Computed values

With DFT (r2SCAN), we obtain for polar Pca2₁ orthorhombic HfO2 ((001) film at -2% biaxial strain, uniform polarization reversal with the polar and spacer layers swapping roles) (remark: not checked against measurements) a ΔEsw (switching barrier) of 90.0 meV per formula unit and a spontaneous polarisation along c, taken as half the switched charge of 58.7 μC/cm².

Calculations on wurtzite AlN with Zn on 18.8% of the cation sites and compensating vacancies on 6.25% of the N sites (stress-free, one quasi-random Al39Zn9N45 cell, lowest unconstrained path found for polarization reversal in 48 formula units) with DFT (PBEsol) (remark: not checked against measurements) yield a ΔEsw (switching barrier) of 74.8 meV per formula unit.

Calculations on Sc-doped wurtzite GaN with Sc on 50% of cation sites, confined to alternate (0001) planes (stress-free, Ga24Sc24N48 cell, lowest unconstrained path found for polarization reversal in 48 formula units) with DFT (LDA) (remark: not checked against measurements) yield a ΔEsw (switching barrier) of 66.3 meV per formula unit.

Calculations on polar orthorhombic (Pca21) ZrO2 with Sc on 6.25% of the cation sites and compensating vacancies on 1.56% of the O sites ((111) film at +1% biaxial strain, one quasi-random Zr30Sc2O63 cell, lowest unconstrained path found for polarization reversal in 32 formula units) with DFT (PBEsol) (remark: not checked against measurements) yield a ΔEsw (switching barrier) of 26.3 meV per formula unit.

Calculations on cation-codoped polar orthorhombic HfO2 containing Gd (6.25% of cation sites) and Ta (6.25% of cation sites) (stress-free, one quasi-random Hf28Gd2Ta2O64 cell, uniform polarization reversal through the tetragonal structure) with DFT (PBEsol) (remark: not checked against measurements) yield a ΔEsw (switching barrier) of 62.4 meV per formula unit, a ΔE(reversed − initial), same dopant site occupancy of -3.9 meV per formula unit and a spontaneous polarisation along c, taken as half the switched charge of 53.7 μC/cm².

Calculations on wurtzite AlN containing 33.3 at.% scandium relative to total cations ((0001) film at 0% biaxial strain, one quasi-random Al32Sc16N48 cell, lowest unconstrained path found for polarization reversal in 48 formula units) with DFT (r2SCAN) (remark: not checked against measurements) yield a ΔEsw (switching barrier) of 59.3 meV per formula unit.

With HSE06 on r2SCAN+rVV10 geometries, we obtain for polar orthorhombic (Pca21) HfO2 with Al on 6.25% of the cation sites, Y on 6.25% of the cation sites and compensating vacancies on 3.12% of the O sites (stress-free, one quasi-random Hf28Al2Y2O62 cell, lowest unconstrained path found for polarization reversal in 32 formula units) (remark: not checked against measurements; the polar phase is strongly distorted) a ΔEsw (switching barrier) of 26.1 meV per formula unit.

Calculations on HfO2:Al (Pca2₁, Al on 6.25% of cation sites, 1.56% of O sites vacant for charge balance), dopants filling adjacent (010) cation planes in turn (stress-free, Hf30Al2O63 cell, uniform polarization reversal with the polar and spacer layers swapping roles) with r2SCAN+rVV10 (remark: not checked against measurements; another path to the same state is lower) yield a ΔEsw (switching barrier) of 63.1 meV per formula unit.

With HSE06 on r2SCAN+rVV10 geometries, we obtain for polar orthorhombic (Pca21) HfO2 with Dy on 12.5% of the cation sites and compensating vacancies on 3.12% of the O sites (stress-free, one quasi-random Hf28Dy4O62 cell, uniform polarization reversal with oxygen crossing the cation planes, through Pbcm) (remark: not checked against measurements) a ΔEsw (switching barrier) of 203.4 meV per formula unit.

With HSE06 on r2SCAN+rVV10 geometries, we obtain for polar orthorhombic (Pca21) Hf0.5Zr0.5O2 with Y on 6.25% of the cation sites and compensating vacancies on 1.56% of the O sites (stress-free, one quasi-random Hf15Zr15Y2O63 cell, uniform polarization reversal with the polar and spacer layers swapping roles) (remark: not checked against measurements) a ΔEsw (switching barrier) of 46.0 meV per formula unit.

Calculations on wurtzite ZnO containing 33.3 at.% calcium relative to total cations (stress-free, one quasi-random Zn32Ca16O48 cell, uniform polarization reversal through the layered hexagonal structure) with DFT (PBEsol) (remark: not checked against measurements) yield a ΔEsw (switching barrier) of 59.2 meV per formula unit, a ΔE(reversed − initial), same dopant site occupancy of -0.8 meV per formula unit and a spontaneous polarisation along c, taken as half the switched charge of 66.8 μC/cm².

With HSE06 on r2SCAN+rVV10 geometries, we obtain for polar orthorhombic (Pca21) Hf0.5Zr0.5O2 with La on 3.12% of the cation sites and Ta on 3.12% of the cation sites (stress-free, one quasi-random Hf15Zr15LaTaO64 cell, uniform polarization reversal with the polar and spacer layers swapping roles) (remark: not checked against measurements; may be too low, as this method's own top may lie elsewhere; another path to the same state is lower) a ΔEsw (switching barrier) of 36.6 meV per formula unit.

Calculations on polar orthorhombic (Pca21) HfO2 with Sr on 3.12% of the cation sites and compensating vacancies on 1.56% of the O sites ((111) film at -2% biaxial strain, one quasi-random Hf31SrO63 cell, uniform polarization reversal with the polar and spacer layers swapping roles) with DFT (LDA) (remark: not checked against measurements) yield a ΔEsw (switching barrier) of 64.6 meV per formula unit, a ΔE(reversed − initial), same dopant site occupancy of 36.7 meV per formula unit and a spontaneous polarisation along c, taken as half the switched charge of 55.0 μC/cm².

With HSE06 on r2SCAN+rVV10 geometries, we obtain for Pca21-phase Hf0.5Zr0.5O2 with germanium on 3.12% of its cation sites and charge-uncompensated vacancies on 3.12% of its O sites (stress-free, one quasi-random Zr16Hf15GeO62 cell, uniform polarization reversal with the polar and spacer layers swapping roles) (remark: not checked against measurements; may be too low, as this method's own top may lie elsewhere; another path to the same state is lower) a ΔEsw (switching barrier) of 48.0 meV per formula unit.

Calculations on wurtzite AlN containing 8.33 at.% indium relative to total cations (stress-free, one quasi-random Al44In4N48 cell, uniform polarization reversal through the layered hexagonal structure) with DFT (LDA) (remark: not checked against measurements) yield a ΔEsw (switching barrier) of 235.8 meV per formula unit, a ΔE(reversed − initial), same dopant site occupancy of 0.0 meV per formula unit and a spontaneous polarisation along c, taken as half the switched charge of 133.9 μC/cm².

Calculations on wurtzite GaN containing 4.17 at.% boron relative to total cations ((0001) film at +1% biaxial strain, one quasi-random Ga46B2N48 cell, uniform polarization reversal through the layered hexagonal structure) with DFT (r2SCAN) (remark: not checked against measurements) yield a ΔEsw (switching barrier) of 488.4 meV per formula unit and a ΔE(reversed − initial), same dopant site occupancy of 0.0 meV per formula unit.

With r2SCAN+rVV10, we obtain for Pca21-phase ZrO2 with tin on 3.12% of its cation sites and charge-uncompensated vacancies on 1.56% of its O sites (stress-free, one quasi-random Zr31SnO63 cell, uniform polarization reversal through the tetragonal structure) (remark: not checked against measurements) a ΔEsw (switching barrier) of 40.0 meV per formula unit, a ΔE(reversed − initial), same dopant site occupancy of 28.4 meV per formula unit and a spontaneous polarisation along c, taken as half the switched charge of 48.6 μC/cm².

With r2SCAN+rVV10, we obtain for Ce-substituted Pca2₁ Hf0.5Zr0.5O2, 6.25% of cation sites ((001) film at +2% biaxial strain, one quasi-random Hf15Zr15Ce2O64 cell, uniform polarization reversal with oxygen crossing the cation planes, through Pbcm) (remark: not checked against measurements) a ΔEsw (switching barrier) of 152.4 meV per formula unit, a ΔE(reversed − initial), same dopant site occupancy of 0.1 meV per formula unit and a spontaneous polarisation along c, taken as half the switched charge of 71.6 μC/cm².

With HSE06 on r2SCAN+rVV10 geometries, we obtain for Ti-substituted Pca2₁ Hf0.5Zr0.5O2, 6.25% of cation sites ((111) film at +3% biaxial strain, one quasi-random Hf15Zr15Ti2O64 cell, lowest unconstrained path found for polarization reversal in 32 formula units) (remark: not checked against measurements) a ΔEsw (switching barrier) of 11.8 meV per formula unit.

With DFT (LDA), we obtain for polar orthorhombic (Pca21) Hf0.5Zr0.5O2 with Al on 6.25% of the cation sites and compensating vacancies on 1.56% of the O sites ((111) film at -1% biaxial strain, one quasi-random Hf15Zr15Al2O63 cell, lowest unconstrained path found for polarization reversal in 32 formula units) (remark: not checked against measurements) a ΔEsw (switching barrier) of 23.4 meV per formula unit.

With DFT (PBEsol), we obtain for HfO2 (polar orthorhombic, Pca2_1) with Ce on 6.25% of cation sites, dopants filling adjacent cation planes in turn, the planes perpendicular to the orthorhombic c axis of the polar phase (stress-free, Hf30Ce2O64 cell, uniform polarization reversal with oxygen crossing the cation planes, through Pbcm) (remark: not checked against measurements) a ΔEsw (switching barrier) of 164.8 meV per formula unit, a ΔE(reversed − initial), same dopant site occupancy of -0.1 meV per formula unit and a spontaneous polarisation along c, taken as half the switched charge of 69.2 μC/cm².

Calculations on polar orthorhombic (Pca21) Hf0.5Zr0.5O2 with Mg on 3.12% of the cation sites and compensating vacancies on 1.56% of the O sites ((001) film at -2% biaxial strain, one quasi-random Zr16Hf15MgO63 cell, uniform polarization reversal with oxygen crossing the cation planes, through Pbcm) with HSE06 on r2SCAN+rVV10 geometries (remark: not checked against measurements) yield a ΔEsw (switching barrier) of 149.4 meV per formula unit.

Calculations on Si-substituted Pca2₁ ZrO2, 6.25% of cation sites ((001) film at -2% biaxial strain, one quasi-random Zr30Si2O64 cell, lowest unconstrained path found for polarization reversal in 32 formula units) with DFT (PBEsol) (remark: not checked against measurements; the path passes a structure below both polar states) yield a ΔEsw (switching barrier) of 6.0 meV per formula unit.

Calculations on cation-codoped polar orthorhombic ZrO2 containing In (3.12% of cation sites) and Ta (3.12% of cation sites) (stress-free, one quasi-random Zr30InTaO64 cell, lowest unconstrained path found for polarization reversal in 32 formula units) with HSE06 on r2SCAN+rVV10 geometries (remark: not checked against measurements) yield a ΔEsw (switching barrier) of 37.3 meV per formula unit.